First-principles data

| Compound | System | Theory | Remark | Quadrupole coupling C_Q of ⁷¹Ga [MHz] |
|---|---|---|---|---|
| amorphous-phase InGaZnO$_{4}$ | Ga atom (bonded to 4 O; 2.51 Å from the defect) at interstitial H (charge -1; as a hydroxyl; nearest metals Zn at 2.4 Å, Zn at 2.5 Å, Ga at 2.5 Å, Ga at 2.5 Å and In at 2.8 Å) | HSE06 on r2SCAN geometries | such values missed their lab check; a learned potential made the glass; metals trap two of the electrons, and in HSE06 such forms are almost never as stable as charge +1 | 12.6 |